Simulation summary

Cs2PbSnBr2Cl4 (I4/mmm)
functional: PET-MAD-S 1.6 (machine-learned potential)
heat of formation: -1.7 eV/atom

CdNiTiTe4 (R3m)
functional: SevenNet-0 (machine-learned potential)
remark: doubtful: it includes the strain energy of another functional's geometry
heat of formation: -0.4 eV/atom